HSE06 + SOC predicts that electrons in Sr4Cu2O7 (P2_1/c) has a thermopower S with 1e+18 carriers/cm³ at 300 K of -672 μV/K, a thermopower S with 1e+19 carriers/cm³ at 300 K of -474 μV/K, a thermopower S with 1e+20 carriers/cm³ at 300 K of -276 μV/K and a thermopower S with 1e+21 carriers/cm³ at 300 K of -90 μV/K.
r2SCAN + SOC gives holes in Lu(OH)2Cl (P2_1/m) a thermopower S with 1e+18 carriers/cm³ at 900 K of 772 μV/K, a thermopower S with 1e+19 carriers/cm³ at 900 K of 574 μV/K, a thermopower S with 1e+20 carriers/cm³ at 900 K of 377 μV/K and a thermopower S with 1e+21 carriers/cm³ at 900 K of 196 μV/K.